Computed values

| Formula | System | Theory | Remark | Thermochemical threshold energy at 0 K [eV] |
|---|---|---|---|---|
| the gas-phase dissociative ionization e⁻ + Sn(CH2SiMe3)Cl3 → SnCl3⁺ + CH2SiMe3 + 2 e⁻ | - | ωB97M-V//ωB97X-D3(BJ) | not checked against measurements | 11.70 |
| reaction SF5(g) + e⁻ → SF4⁺(g) + F⁻(g) + e⁻ | - | r²SCAN-D4//ωB97X-D3(BJ) | not checked against measurements | 10.16 |
| gas-phase dissociative ionization e⁻ + SnMe3(OSiH3) → SnMe3⁺ + SiH3O + 2 e⁻ | - | PBE0-D3(BJ)//ωB97X-D3(BJ) | not checked against measurements | 10.50 |
| the gas-phase ion-pair formation e⁻ + AlCl2(OH2) → AlCl2⁻ + H2O⁺ + e⁻ | - | ωB97M-V//ωB97X-D3(BJ) | not checked against measurements | 10.85 |
| the gas-phase dissociative electron attachment e⁻ + GeH2(CF3) → GeH2⁻ + CF3 | - | r²SCAN-D4//ωB97X-D3(BJ) | not checked against measurements | 0.83 |
| reaction NbCl4(NCO)(g) + e⁻ → NbCl3(NCO)⁺(g) + Cl⁻(g) + e⁻ | - | r²SCAN-D4//ωB97X-D3(BJ) | not checked against measurements | 7.04 |
| dissociative electron attachment to gas-phase SbF2Br yielding Br⁻ and SbF2 | - | r²SCAN-D4//ωB97X-D3(BJ) | not checked against measurements | -0.21 |
| the gas-phase dissociative ionization e⁻ + LuH3 → LuH2 + H⁺ + 2 e⁻ | - | ωB97M-V//ωB97X-D3(BJ) | not checked against measurements | 16.59 |
| dissociative electron attachment to gas-phase SeCl(SH) forming SH⁻ and SeCl | - | B2GP-PLYP-D3(BJ)//ωB97X-D3(BJ) | not checked against measurements | 0.15 |
| reaction SiH3(NC4H8)(g) + e⁻ → SiH2(NC4H8)⁺(g) + H⁻(g) + e⁻ | ligand: pyrrolidino | ωB97M-V//ωB97X-D3(BJ) | not checked against measurements | 9.09 |
| the gas-phase dissociative electron attachment e⁻ + CH2NMe2 → MeN=CH2 + CH3⁻ | parent molecule: dimethylaminomethyl radical | PBE0-D3(BJ)//ωB97X-D3(BJ) | not checked against measurements | 1.08 |
| gas-phase dissociative electron attachment e⁻ + HfCl3(NMe2) → HfCl2(NMe2)⁻ + Cl | - | PBE0-D3(BJ)//ωB97X-D3(BJ) | not checked against measurements | 4.52 |
| dissociative attachment of a free electron to Nb(O)H3 (gas phase, products NbH3⁻ and O) | - | PBE0-D3(BJ)//ωB97X-D3(BJ) | not checked against measurements | 6.32 |
| gas-phase reaction e + CH2FCl → CHFCl + H⁺ + 2e | - | ωB97M-V//ωB97X-D3(BJ) | - | 17.64 |
| the gas-phase dissociative ionization e⁻ + ZrMeCl → ZrCl + CH3⁺ + 2 e⁻ | - | r²SCAN-D4//ωB97X-D3(BJ) | not checked against measurements; a ground state's spin is unsure | 13.04 |
| gas-phase dissociative ionization e⁻ + InMeI2 → InMeI + I⁺ + 2 e⁻ | - | PBE0-D3(BJ)//ωB97X-D3(BJ) | not checked against measurements | 13.19 |
| EI fragmentation pathway PbH + e⁻ → Pb⁺ + H + 2e⁻ (gas phase) | - | r²SCAN-D4//ωB97X-D3(BJ) | not checked against measurements | 9.05 |
| dissociative ionization of gaseous WCl5(SH) by electron impact to give WCl5 + SH⁺ + 2 e⁻ | - | r²SCAN-D4//ωB97X-D3(BJ) | not checked against measurements | 11.97 |
| reaction TiHCl2(g) + e⁻ → TiHCl⁺(g) + Cl⁻(g) + e⁻ | - | B2GP-PLYP-D3(BJ)//ωB97X-D3(BJ) | not checked against measurements | 8.97 |
| gas-phase dissociative electron attachment e⁻ + SiH(OEt)2 → Si(OEt)2 + H⁻ | - | PBE0-D3(BJ)//ωB97X-D3(BJ) | not checked against measurements | 1.20 |
| the gas-phase dissociative electron attachment e⁻ + CCl2I → CCl2⁻ + I | - | CCSD(T)//ωB97X-D3(BJ) | not checked against measurements | -0.03 |
| gas-phase ion-pair formation e⁻ + AlH3(py) → AlH2(py)⁺ + H⁻ + e⁻ | py: pyridine | ωB97M-V//ωB97X-D3(BJ) | not checked against measurements | 7.82 |
| gas-phase ion-pair formation e⁻ + Pd(allyl) → Pd⁺ + allyl⁻ + e⁻ | - | ωB97M-V//ωB97X-D3(BJ) | not checked against measurements | 9.26 |
| reaction VOF(g) + e⁻ → VF⁺(g) + O⁻(g) + e⁻ | - | r²SCAN-D4//ωB97X-D3(BJ) | not checked against measurements | 12.57 |